Computed values

C15 LaPt₂ | PBEsol | bulk modulus: 165 GPa
MoRu2Al (space group Fm-3m) | PET-OMAD-S (machine-learned potential) | bulk modulus: 252 GPa
Al₂NP (space group R3m) | LDA | bulk modulus: 118 GPa
MgZnTe2 (space group P-4m2) | PBEsol | bulk modulus: 43 GPa
CsCl-type PdCa (space group Pm3̄m) | LDA | bulk modulus: 74 GPa
wurtzite CdS (space group P63mc) | PET-OMAD-S (machine-learned potential) | bulk modulus: 60 GPa; vs observed: bulk modulus = 59 GPa (hexagonal, 293 K, polycrystal average from single-crystal data)
NiCuAl₂ (space group P4/mmm) | PBEsol | bulk modulus: 153 GPa
B2 IrAl (space group Pm-3m) | PBE | bulk modulus: 230 GPa